formula & symmetry & case & theory & remark & result \\
\hline
hydrogen-covered (100) face of Si0.5Ge0.5 (2×1 phase, one H bound to each dimer atom) & - & loss peak (mostly the Ge-H stretch of GeH bonded to three Si) in the infrared difference spectrum (after less before, reacting groups only, field normal to the surface, 20 cm-1 line width) of the step Si-H* + MoO2Cl2 → Si-MoO2Cl* + HCl, cell area 1.2 nm² & r2SCAN+rVV10 & one random arrangement of the alloy; the product may have lower forms & harmonic wavenumber 2066 cm-1 \\
bare (0001)-oriented β-Si3N4 surface & - & gain peak (mostly the antisymmetric deformation of CH3 bonded to C) in the infrared difference spectrum (after less before, reacting groups only, field normal to the surface, 20 cm-1 line width) of the step Hf(NEtMe)4 → Hf(NEtMe)3* + NEtMe*, cell area 1.5 nm² & r2SCAN+rVV10 & such values missed their lab check in r2SCAN+rVV10; the product may have lower forms & harmonic wavenumber 1479 cm-1 \\
silicon (001) (clean, 2x1 reconstruction) & - & band of the Ge-Si stretch of SiH2 bonded to C and Ge (mixed with the motion of the slab's own bonds; one mode per cell) at the reacting site after the step SiH3CH3(g) → SiH2CH3* + H* (at the two atoms of one dimer (bare Si and bare Ge)), cell area 2.4 nm² & GGA-PBEsol & the product may have lower forms & harmonic wavenumber 345 cm-1 \\
α-Al2O3 & R-3c & Ge on Al's site next to interstitial H, charge 0, C3 symmetry, local vibrational mode: the highest of 2, mainly a stretch of Ge-H & PBEsol at r2SCAN's lattice & - & harmonic wavenumber 2239 cm-1 \\
gaseous MoOI2 & - & name: diiodooxomolybdenum & ωB97X-D3(BJ) & - & harmonic wavenumber (mode 1 of 6 in ascending order) 54 cm-1; harmonic wavenumber (mode 2 of 6 in ascending order) 90 cm-1; harmonic wavenumber (mode 3 of 6 in ascending order) 168 cm-1; harmonic wavenumber (mode 4 of 6 in ascending order) 216 cm-1; harmonic wavenumber (mode 5 of 6 in ascending order) 315 cm-1; harmonic wavenumber (mode 6 of 6 in ascending order) 1111 cm-1 \\
baddeleyite-type HfO2 & - & defect pair of a carbon substitutional on oxygen and a tantalum substitutional on hafnium, charge -2, at a 4-fold site of O, C1 symmetry, local vibrational mode: the only one & HSE06 at r2SCAN's lattice & its lab check passed, but had no case like this; may lie within the host's longitudinal optical band & harmonic wavenumber 849 cm-1 \\
amorphous SiO2 with 4.1 OH per nm² & - & band of the torsion of OH bonded to Si (2 modes per cell) at the reacting site before the step O-H* + O-MoCl4* → (O)2MoCl3* + HCl (earlier: MoCl5 binds at O-H and loses Cl as HCl), 1.5 nm² cell & GGA-PBEsol & such values missed their lab check in r2SCAN+rVV10; one small patch, and a learned potential made the glass & harmonic wavenumber (intensity-weighted mean) 470 cm-1 \\
wurtzite GaN & P63mc & Li on Ga's site next to Si on Ga's site, charge -1, Cs symmetry, local vibrational mode: the 3rd highest of 5 found about its light atoms & r²SCAN & further local modes may be missing; may lie within the host's longitudinal optical band & harmonic wavenumber 759 cm-1; harmonic wavenumber (³⁰Si in place of ²⁸Si at the defect's Si) 755 cm-1 \\
Ge(100)-(2×1) with 0.5 ML OH and 0.5 ML H (one of each on every dimer, OH all on one side of the row) & - & band of the symmetric C-H stretch of CH3 bonded to N (6 modes per cell) at the reacting site after the step O-H* + Hf(NMe2)4 → O-Hf(NMe2)3* + HNMe2, cell area 1.3 nm² & rev-vdW-DF2 & the product may have lower forms & harmonic wavenumber (intensity-weighted mean) 2853 cm-1 \\
gaseous WH2F⁺ & - & triplet, cation of: fluorodihydridotungsten & ωB97X-D3(BJ) & - & harmonic wavenumber (mode 1 of 6 in ascending order) 66 cm-1; harmonic wavenumber (mode 2 of 6 in ascending order) 517 cm-1; harmonic wavenumber (mode 3 of 6 in ascending order) 797 cm-1; harmonic wavenumber (mode 4 of 6 in ascending order) 939 cm-1; harmonic wavenumber (mode 5 of 6 in ascending order) 2108 cm-1; harmonic wavenumber (mode 6 of 6 in ascending order) 2112 cm-1 \\
zinc blende InP & F-43m, no. 216 & defect pair of a phosphorus antisite on the indium site and a silicon substitutional on indium, charge +1, Cs symmetry, local vibrational mode: the 2nd highest of 10 found about its light atoms & RPBE at r2SCAN's lattice & the defect has a further local mode, which wasn't calculated; further local modes may be missing & harmonic wavenumber (64-site cell, one k-point) 421 cm-1 \\
gaseous NFBr⁻ & - & triplet, in loosely held pieces, anion of: bromofluoronitrogen & ωB97X-D3(BJ) & - & harmonic wavenumber (mode 1 of 3 in ascending order) 59 cm-1; harmonic wavenumber (mode 2 of 3 in ascending order) 100 cm-1; harmonic wavenumber (mode 3 of 3 in ascending order) 1143 cm-1 \\
(10-10) face of AlN whose topmost Al atoms each carry one NH2 and whose topmost N atoms each carry one H & - & band of the rock of CH3 bonded to Si (the highest in wavenumber of 3 such; 3 modes per cell) at the reacting site after the step N-H* + SiMe3(NMe2) → N-SiMe3* + HNMe2, cell area 0.9 nm² & GGA-PBEsol & the product may have lower forms & harmonic wavenumber (intensity-weighted mean) 808 cm-1 \\
gaseous AlOF & - & name: fluorooxoaluminium & ωB97X-D3(BJ) & - & harmonic wavenumber (mode 1 of 4 in ascending order) 215 cm-1; harmonic wavenumber (mode 2 of 4 in ascending order) 221 cm-1; harmonic wavenumber (mode 3 of 4 in ascending order) 754 cm-1; harmonic wavenumber (mode 4 of 4 in ascending order) 1197 cm-1 \\
gaseous InCl2Br⁺ & - & doublet, cation of: bromodichloroindium & ωB97X-D3(BJ) & - & harmonic wavenumber (mode 1 of 6 in ascending order) 54 cm-1; harmonic wavenumber (mode 2 of 6 in ascending order) 81 cm-1; harmonic wavenumber (mode 3 of 6 in ascending order) 143 cm-1; harmonic wavenumber (mode 4 of 6 in ascending order) 187 cm-1; harmonic wavenumber (mode 5 of 6 in ascending order) 357 cm-1; harmonic wavenumber (mode 6 of 6 in ascending order) 472 cm-1 \\
gaseous BCl2I & - & name: dichloroiodoborane & ωB97X-D3(BJ) & - & harmonic wavenumber (mode 1 of 6 in ascending order) 183 cm-1; harmonic wavenumber (mode 2 of 6 in ascending order) 203 cm-1; harmonic wavenumber (mode 3 of 6 in ascending order) 389 cm-1; harmonic wavenumber (mode 4 of 6 in ascending order) 410 cm-1; harmonic wavenumber (mode 5 of 6 in ascending order) 871 cm-1; harmonic wavenumber (mode 6 of 6 in ascending order) 982 cm-1 \\
hydroxylated MgO(111), with 13.1 bridging OH per nm² & - & band of the symmetric C-H stretch of CH3 bonded to Si (3 modes per cell) at the reacting site after the step O-H* + SiMe3(NMe2) → O-SiMe3* + HNMe2, cell area 0.9 nm² & GGA-PBEsol & such values missed their lab check in r2SCAN+rVV10; the product may have lower forms & harmonic wavenumber (intensity-weighted mean) 2930 cm-1 \\
gaseous GaFI2⁺ & - & doublet, cation of: fluorodiiodogallium & ωB97X-D3(BJ) & - & harmonic wavenumber (mode 1 of 6 in ascending order) 91 cm-1; harmonic wavenumber (mode 2 of 6 in ascending order) 109 cm-1; harmonic wavenumber (mode 3 of 6 in ascending order) 120 cm-1; harmonic wavenumber (mode 4 of 6 in ascending order) 216 cm-1; harmonic wavenumber (mode 5 of 6 in ascending order) 261 cm-1; harmonic wavenumber (mode 6 of 6 in ascending order) 781 cm-1 \\
clean AlAs(110) & - & band of the rock of CH3 bonded to C (the highest in wavenumber of 3 such; one mode per cell) at the reacting site after the step AsH2C(CH3)3(g) → AsHC(CH3)3* + H* (at two bonded surface atoms (bare Al and bare As)), 1.4 nm² cell & r2SCAN+rVV10 & the product may have lower forms & harmonic wavenumber 1174 cm-1; harmonic wavenumber with D in place of H 1026 cm-1 \\
4H-SiC & - & defect pair of a boron substitutional on silicon and a fluorine substitutional on carbon, 4H polytype, charge 0, Cs symmetry, local vibrational mode: the 2nd highest of 2, mainly a stretch of Si-F, in a phonon gap & r²SCAN & its lab check passed, but had no case like this & harmonic wavenumber 713 cm-1; harmonic wavenumber (¹³C in place of ¹²C at a nearby C) 701 cm-1 \\
bixbyite Y2O3 & - & defect pair of an aluminum substitutional on yttrium and the hydrogen interstitial, charge +1, C1 symmetry, local vibrational mode: the 6th highest of 6, mainly a stretch of O-Al & r²SCAN & its lab check passed, but had no case like this; the structure may be metastable in r2SCAN; may lie within the host's longitudinal optical band & harmonic wavenumber 632 cm-1 \\
baddeleyite (ZrO2) & - & defect pair of the hydrogen interstitial and the hydrogen interstitial, charge 0, C1 symmetry, local vibrational mode: the 2nd highest of 4, a rattling of H2 mixed with its rotation, which is far from harmonic & r²SCAN & - & harmonic wavenumber 1219 cm-1; harmonic wavenumber (D in place of H at both of the defect's H) 871 cm-1 \\
InGaZnO4 & P2/m, no. 10 & defect pair of a silicon substitutional on gallium and an oxygen interstitial, Ga and Zn ordered in rows, charge -1, C1 symmetry, local vibrational mode: the 2nd highest of 4 & PBEsol at r2SCAN's lattice & its lab check passed, but had no case like this & harmonic wavenumber 875 cm-1 \\
gaseous AsBr3⁺ & - & doublet, cation of: arsenic tribromide & ωB97X-D3(BJ) & - & harmonic wavenumber (mode 1 of 6 in ascending order) 96 cm-1; harmonic wavenumber (mode 2 of 6 in ascending order) 96 cm-1; harmonic wavenumber (mode 3 of 6 in ascending order) 131 cm-1; harmonic wavenumber (mode 4 of 6 in ascending order) 293 cm-1; harmonic wavenumber (mode 5 of 6 in ascending order) 370 cm-1; harmonic wavenumber (mode 6 of 6 in ascending order) 370 cm-1 \\